| crystal | space group | functional | r2SCAN-BTE phonon thermal conductivity at 300 K, maximised over all directions [W m-1 K-1] |
|---|---|---|---|
| CuYBaTe₃ | Cmcm | r2SCAN+rVV10 | 2.53 |